At the LAK level, an isolated sheet of AsSbSTe₂ (biaxial in-plane strain ε = -1.5%) shows a computed lowest direct bandgap of 1.053 eV.
At the HSE06 level, RuV₂TiO₆ (#146) shows a maximum local spin moment of 1.910 μ_B.
According to PBEsol, SrSc2HfO6 (Imm2) has an electron effective mass m* of 1.32 m0.
At the r2SCAN level, GeGa₂Se₂Te₂ (#119) shows a computed electronic band gap of 0.00 eV.
According to PBEsol+D3(BJ), AlBP2 (P-6m2) (at 1.5 GPa) has a density of electronic states g(E) within roughly 0.4 eV on either side of the Fermi level of 0.289 states/eV per atom.
At the PBE level, a sheet of TiZrSe2Te2 (on the lattice of HfZrSe2Te2) (remark: doubtful) shows a density of electronic states g(E) within roughly 0.2 eV on either side of the Fermi level of 0.225 states/eV per atom.
At the PBE level, GaInO3 (R-3c) (on the lattice of ScInO3) shows a computed electronic band gap of 0.42 eV. Experimentally, unstrained GaInO3 (β-Ga2O3 type, C2/m) has a band gap of 3.3 eV (approximate).
At the PBE+SOC level, YZr (P-6m2) shows a density of electronic states g(E) within roughly 0.2 eV on either side of the Fermi level of 1.500 states/eV per atom and a mean Fermi velocity ⟨v_F⟩ of 2.537 10⁵ m/s.
According to PBE, Ti₃SrBa₂O₉ (#65) (under an applied pressure of 20 GPa) has a computed electronic band gap of 1.85 eV.
According to PBEsol, AgIn (P4/mmm) has a cell volume per atom of 19.5 Å³ per atom.
At the PBE+D3(BJ) level, ReMoS4 (P-6m2) shows a ΔE_f of -0.70 eV per atom.
At the PBE+U level, Mn2VPO7 (Cm) shows a maximum local spin moment of 4.610 μ_B.